Simulation summary

AgGaTe2(110) on a HfS3(001) substrate
functional: r2SCAN+rVV10 with HSE06 band edges
valence-band edge of the film above that of the substrate: 1.35 eV
conduction-band edge of the film above that of the substrate: 0.472 eV

AgAlSe2(101) on a SnSe(010) (Cmcm) substrate
functional: r2SCAN+rVV10 with HSE06 band edges
valence-band edge of the film above that of the substrate: -0.644 eV
conduction-band edge of the film above that of the substrate: 1.18 eV